(100) Pt4Ni3Ga surface (I4/mmm), 5.8-Å-thick slab | HSE12s (remark: doubtful: it includes the strain energy of another functional's geometry) | E_surf 1.74 J/m2
FeCo4Ni2 (R3m), (11-20) surface, 6.1 Å film | MEAM (force field) | E_surf 2.10 J/m2
(010) ZrCuSn surface (Pnma), 4.3-Å-thick slab | MACE-MPA-0 (machine-learned potential) | E_surf 1.17 J/m2
(100) Pd5Zn2Al surface (I4/mmm), 10.0-Å-thick slab | r²SCAN | E_surf 1.54 J/m2
(11-20) TiCoAl2 surface (R3m), 8.5-Å-thick slab | EAM (force field) | E_surf 1.32 J/m2
(100) InPO4 surface (I-4), 7.8-Å-thick slab | MACE-MPA-0 (machine-learned potential) | E_surf 0.37 J/m2
ZnTa2O6 (P42/mnm), (100) surface, 9.5 Å film | GGA-PBEsol | E_surf 1.01 J/m2
(110) Au3Ag2 surface (I4/mmm), 4.0-Å-thick slab | r2SCAN+SOC (remark: doubtful: it includes the strain energy of another functional's geometry) | E_surf 1.10 J/m2
(100) VZnGa2 surface (I-4m2), 9.1-Å-thick slab | PET-OMat-S (machine-learned potential) | E_surf 1.53 J/m2
Ga3Al2PSb4 (R3m), (11-20) surface, 6.4 Å film | SevenNet-l3i5 (machine-learned potential) | E_surf 0.44 J/m2
Nb2TiMoC4 (I-4m2), (100) surface, 4.4 Å film | r2SCAN+D3(BJ)-ATM | E_surf 1.80 J/m2
(100) Zr2TiGeO8 surface (Cmmm), 9.9-Å-thick slab | r²SCAN | E_surf 1.11 J/m2
(100) TiRh2Sn surface (I4/mmm), 8.2-Å-thick slab | HSE (remark: doubtful: it includes the strain energy of another functional's geometry) | E_surf 2.13 J/m2
(100) Rh3GeBi2 surface (Cmc21), 17.4-Å-thick slab | GGA-PBEsol | E_surf 0.91 J/m2
(100) CSi7 surface (C2/m), 7.5-Å-thick slab | MS-B86bl (remark: doubtful: it includes the strain energy of another functional's geometry) | E_surf -0.20 J/m2
Rb2LiRhBr6 (P-3m1), (10-10) surface, 18.9 Å film | HSE12s+SOC (remark: doubtful: it includes the strain energy of another functional's geometry) | E_surf 0.09 J/m2